Calculated properties

Calculations on RhBiAs in P2₁/c, #14 with DFT (r2SCAN) yield an enthalpy of formation of -0.41 eV per atom.
With DFT (r2SCAN), we obtain for Pr₅Sn₃ in I4/mcm, #140 an enthalpy of formation of -0.81 eV per atom.